DFT results

bare, unpassivated (0001) surface of the α polymorph of Al₂O₃, O atom (bonded to C; one of 3 alike) of intact adsorbed dicobalt hexacarbonyl tert-butylacetylene, coverage = 0.73/nm2 by r2SCAN on r2SCAN+rVV10 geometries (remark: a bond of the surface opens; less sure, as electrons probably drifted into a level that the hole pulls down) → final-state Bader charge of O, including the core-hole charge -0.68 e, number of electrons gained by the adsorbate on core-hole formation from Bader analysis, which overestimates the charge transfer 0.18
baddeleyite-type hafnium dioxide, fluorine replacing oxygen next to calcium replacing hafnium (F_O–Ca_Hf), -1 charge state, on the oxygen site with 3 hafnium neighbors between 2.04 and 2.14 Å by r²SCAN → Bader partial charge q on one oxygen atom lying 3.5 Å from the defect center -1.30 e, Bader charge on a single O atom at 3.6 Å from the defect centre, the lower of 2 distinct values there -1.36 e, Bader charge on a single O atom at 3.6 Å from the defect centre, the higher of 2 distinct values there -1.30 e
SiO₂(101) (α-cristobalite, single SiOH: 4.9 nm⁻²), O atom (in C3H11AlNO3; bonded to 2 O) of the adsorbed product of the step O-AlH2(NMe3)* + O3 → O-AlH(NMe3)(OOOH)* (earlier: AlH3(NMe3) binds at O-H and loses H as H2), coverage = 0.61/nm2 by r2SCAN on r2SCAN+rVV10 geometries (remark: the product may have lower forms; less sure, as electrons probably drifted into a level that the hole pulls down) → final-state Bader charge of O, including the core-hole charge 0.04 e, number of electrons gained by the adsorbate on core-hole formation from Bader analysis, which overestimates the charge transfer 0.18
hydroxylated monoclinic ZrO₂(-111) surface (4.5 bridging OH/nm²), surface O atom (bonded to Zr, and to Zr of the adsorbate; accepting an H bond from O; 0.3 Å above the adsorbate-free surface's top heavy atom) beside the adsorbed product of the step O-Zr(C5H5)(NMe2)2* → O-Zr(C5H5)(NMeCH2)* + HNMe2 (earlier: ZrCp(NMe2)3 binds at O-H and loses NMe2 as HNMe2), coverage = 0.75/nm2 by r2SCAN on r2SCAN+rVV10 geometries (remark: the product may have lower forms) → ground-state QTAIM charge of O -1.25 e, final-state Bader charge of O, including the core-hole charge -0.77 e